Simulation summary

Task: estimate the PBEsol result for the band of the antisymmetric deformation of GeH3 bonded to Si (4 modes per cell) at the reacting site after the step Ge2H6(g) → GeH3* + GeH3* (at the two atoms of one dimer (bare Si and bare Si)) on otherwise H-covered Si(001)-2×1 (2.4 nm² cell) (remark: not checked against measurements; the product may have lower forms; rough, from few k-points).
Answer: infrared intensity (per cell, summed over both in-plane directions) 220 km/mol

Task: estimate the r2SCAN+rVV10 result for the band of the Hf-Cl stretch of Cl bonded to Hf (one mode per cell) at the reacting site after the step O-HfCl3* + H2O → O-HfCl2(OH)* + HCl (earlier: HfCl4 binds at O-H and loses Cl as HCl) on SiO2(101) (α-cristobalite, 4.9 single silanols/nm²) (1.6 nm² supercell) (remark: not checked against measurements; the product may have lower forms; less sure, as it couples to atoms that were held).
Answer: infrared intensity (per cell, field normal to the surface) 38 km/mol

Task: estimate the rev-vdW-DF2 result for the band of the torsion of SH2 bonded to Zn (2 modes per cell) on one-third dissociated H2S monolayer on zinc-blende ZnS(110) (one molecule per surface Zn, fragments SH and H) (1.2 nm² supercell) (remark: not checked against measurements).
Answer: infrared intensity (per cell, field normal to the surface) 4.4 km/mol

Task: estimate the r2SCAN+rVV10 result for the band of the symmetric Si-Cl stretch of Cl bonded to Si (one mode per cell) at the reacting site after the step SiH2Cl2(g) → SiHCl2* + H* (at two bonded surface atoms (bare Ge and bare Ge)) on otherwise H-covered Ge(110) (1.4 nm² cell) (remark: not checked against measurements; this method's intensities are noisy on Si and Ge, and weak ones by twofold or more; the product may have lower forms).
Answer: infrared intensity (per cell, field normal to the surface) 37 km/mol

Q: What does r2SCAN+rVV10 give for the band of the antisymmetric Hf-O stretch of OH bonded to two Hf (mixed with the skeletal bend at Hf bonded to N and six O; 4 modes per cell) on aminated monoclinic HfO2(001), with 3.8 bridging NH2 and 3.8 bridging OH per nm² (1.1 nm² cell) (remark: not checked against measurements; less sure, as it couples to atoms that were held)?
A: The infrared intensity (per cell, field normal to the surface) is 4.2 km/mol.

Q: What does PBEsol give for the band of the Si-C stretch of CH3 bonded to Si (mixed with the skeletal bend at Si bonded to C and three N; the higher in wavenumber of 2 such; one mode per cell) at the reacting site after the step N-H* + SiMe2(NMe2)2 → N-SiMe(NMe2)2* + CH4 on β-Si3N4(0001) with 6.0 NH2/nm² and 6.0 NH/nm² (1.5 nm² supercell) (remark: not checked against measurements; the product may have lower forms)?
A: The infrared intensity (per cell, field normal to the surface) is 0.6 km/mol.

Q: What does PBEsol give for the band of the rock of CH3 bonded to Si (mixed with the antisymmetric Si-C stretch of CH3 bonded to Si; the lower in wavenumber of 2 such; 2 modes per cell) at the reacting site after the step O-H* + SiMe3(NMe2) → O-SiMe3* + HNMe2 on amorphous Al2O3 with 7.2 OH/nm² (1.1 nm² supercell) (remark: not checked against measurements; one small patch, and a learned potential made the glass; the product may have lower forms)?
A: The infrared intensity (per cell, field normal to the surface) is 9.3 km/mol.

Q: What does rev-vdW-DF2 give for the band of the bend of SiH bonded to three C (2 modes per cell) at the reacting site before the step SiH3(g) + H* → SiH4(g) (at a surface Si atom) on H-covered 4H-SiC(0001) (1.0 nm² supercell) (remark: not checked against measurements; less sure, as it couples to atoms that were held)?
A: The infrared intensity (per cell, field normal to the surface) is 0.0 km/mol.

Task: estimate the r2SCAN+rVV10 result for the band of the up-and-down vibration of H bonded to three Cu (one mode per cell) at the reacting site after the step EtSH → SEt* + H* (EtSH dissociates at a bond to H) on pristine Cu(111) (0.9 nm² supercell) (remark: not checked against measurements; the product may have lower forms).
Answer: infrared intensity (per cell, field normal to the surface) 0.4 km/mol

Task: estimate the PBEsol result for the band of the Zn-O stretch of OH bonded to Zn (mixed with the torsion of OH bonded to Zn; 4 modes per cell) on hydroxylated (10-10)-oriented wurtzite ZnO surface with 3.0 × 10¹⁴ terminal OH, 3.0 × 10¹⁴ bridging OH and 3.0 × 10¹⁴ H2O per cm² (1.3 nm² supercell) (remark: not checked against measurements).
Answer: infrared intensity (per cell, field normal to the surface) 50 km/mol

Q: What does rev-vdW-DF2 give for the band of the in-plane vibration of H bonded to three Co (the higher in wavenumber of 2 such; one mode per cell) at the reacting site after the step EtSH → SEt* + H* (EtSH dissociates at a bond to H) on pristine Co(0001) (0.8 nm² supercell) (remark: not checked against measurements; the product may have lower forms)?
A: The infrared intensity (per cell, field normal to the surface) is 0.1 km/mol.

Task: estimate the PBEsol result for the band of the rock of NH3 bonded to Ga (mixed with the wag of NH2 bonded to Ga; the higher in wavenumber of 2 such; 3 modes per cell) on (3 NH2 + NH3)/GaN(0001) with one adsorbate atop every surface Ga (1.0 nm² supercell) (remark: not checked against measurements; the slab has an unscreened polarization field; rough, from few k-points).
Answer: infrared intensity (per cell, summed over both in-plane directions) 590 km/mol